crystal  symmetry  case  theory  remark  result  expt.
BaSr  P-3m1  -  r2SCAN+SOC  -  volume per atom 61.3 A^3/atom  -
InAlSb2  R3m  Zn substituting for Al (site 2 of 2), 1 in 8  r2SCAN meta-GGA  -  lattice parameter a 4.482 Å; unit-cell parameter c 44.26 Å; mean distance between the dopant and its 4 nearest neighbours 2.662 Å; change in average atomic volume -0.486 %  -
TiSe (titanium(II) selenide)  P-6m2  (11-20) surface, 8.4 Å film  SevenNet-l3i5 (machine-learned potential)  -  surface formation energy 0.90 J/m2  -
β-moly disilicide  P6_222  substitutional Pd on the Si site, 1 in 18  HSE06 hybrid DFT  doubtful: it includes the strain energy of another functional's geometry  substitution energy 1.14 eV  -
In3Al2P3Sb2  Cm  neutral P vacancy (next to 1 Al and 3 In), 30-atom cell  r2SCAN meta-GGA  doubtful: the moment doesn't fit the electron count, so bands are partly filled on this k-mesh  net spin magnetic moment per cell 0.625 Bohr magnetons; maximum local spin moment 0.077 Bohr magnetons  -
AgTeF6  Fm-3m  -  TM  -  electronic density of states near the Fermi level (within about 0.2 eV) 0.173 states/eV per atom  -
In3GaSeS3  Pm  -  r2SCAN meta-GGA  -  calculated largest Eg near the Fermi energy 1.828 eV; calculated ε(lowest unoccupied) − ε(highest occupied) 1.828 eV  -
RbLiZnO2(110) slab  C2/m  12.7 Å film  HISS  -  electron affinity 1.04 eV  -
SnSiGe2C4  I2_12_12_1  -  HSE06 hybrid DFT  -  avg. distance from Sn to its 4 NNs 2.136 Å  -
BaZrO3  I4/mcm  Ir substituting for Zr, 1 in 6  DFT (PBEsol)  -  substitution energy 8.27 eV  -
RuWO5  Pmma  -  r2SCAN+rVV10  -  electronic density of states near the Fermi level (within about 0.4 eV) 0.244 states/eV per atom  -
β-molybdenum diboride  -  substitutional Pd on the Mo site, 25% Pd  HISS  -  electronic density of states near the Fermi level (within about 0.4 eV) 0.145 states/eV per atom  -
MgSc2Au  P4/mmm  neutral Mg antisite on the Au site, 32-atom cell, from the pure elements  PET-OMat-S (machine-learned potential)  -  defect formation enthalpy ΔHf 1.71 eV  -
Mg4Ga2BiSbN8  Pm  -  DFT (PBEsol)  -  volume per atom 13.3 A^3/atom  -
Ba5SSe4(100) slab  Immm  9.2 Å film  HSE06 hybrid DFT  -  electron affinity 1.64 eV  -
BaSr2CaSb2O  I4mm  -  DD-PBE0  -  calculated energy band gap 1.60 eV  -
Au2Ag3(010) slab  Fdd2  10.5 Å film  PET-OMAD-S (machine-learned potential)  doubtful: the cells may differ in a second way, such as a distortion that only some of them made, so their differences needn't come from the stated change  surface formation energy 1.03 J/m2  -
Mg2MoWN4  C2/m  -  HSE06 hybrid DFT  -  calculated energy band gap 1.38 eV  -
ZnTe (zinc telluride)  P4_2/mnm  (100) surface, 11.1 Å film  DFT (PBEsol)  -  calculated minimum vertical band gap 1.691 eV  bulk ZnTe (F-43m): band gap = 2.26 eV (bulk)
TiFe2Si(110) slab  Fm-3m  8.0 Å film  DFT-LDA  -  work function 4.69 eV  -
CeIrAlH2  P6_3/mmc  substitutional N on the H site, 1 in 12  DFT (PBEsol)  doubtful  net spin magnetic moment per cell 2.439 Bohr magnetons  -
Sr2MnO3F(100) slab  P4/nmm  3.8 Å film  optB88-vdW  not the ground state  electron affinity 3.23 eV  -
Sc2Hf2BiAs  Imma  -  DFT (PBEsol)  -  E_form -0.64 eV per atom  -
rutile hafnium dioxide  -  neutral O vacancy, 24-atom cell, Hf-rich  r2SCAN meta-GGA  -  defect formation enthalpy ΔHf 1.68 eV  -
Mg2AgGaTe4  I-42m  substitutional Al on the Ga site, 1 in 4  PET-OMat-S+D3(BJ) (machine-learned potential)  -  substitution energy -0.31 eV  -
NiAs-type SnCu  P63/mmc  -  HSE06 hybrid DFT  -  electronic density of states near the Fermi level (within about 0.4 eV) 0.299 states/eV per atom  -
Ba2Cu2CoO2S2  I4/mmm  neutral Co vacancy, 36-atom cell  HSE06 hybrid DFT  -  net spin magnetic moment per cell 7.081 Bohr magnetons; maximum local spin moment 2.565 Bohr magnetons  -
ZrTi2In5(100) slab  I4/mmm  8.5 Å film  r2SCAN meta-GGA  -  average nearest-neighbor distance 2.926 Å; film thickness (nucleus to nucleus) 6.938 Å; minimum interatomic distance 2.780 Å  -
Ca2Zn2SiGe  P-6m2  -  r2SCAN+SOC  doubtful: the average over energy may be far from the value at the Fermi level itself, and can even change the other way  electronic density of states near the Fermi level (within about 0.4 eV) 0.240 states/eV per atom  -
Mg3Au2In  Pmc2_1  substitutional Pb on the In site, 1 in 4  r2SCAN meta-GGA  -  lattice parameter a 4.438 Å; cell length b 8.521 Å; unit-cell parameter c 6.330 Å; mean distance between the dopant and its 13 nearest neighbours 3.197 Å; change in average atomic volume 1.642 %  -
Al2BP2As  P3m1  substitutional Si on the Al site (site 4 of 4), 1 in 16  r2SCAN meta-GGA  -  calculated ε(lowest unoccupied) − ε(highest occupied) 0.000 eV  -
InGa5Sb6  R3  -  PBEsol+D3(BJ)  -  calculated ε(lowest unoccupied) − ε(highest occupied) 0.000 eV  -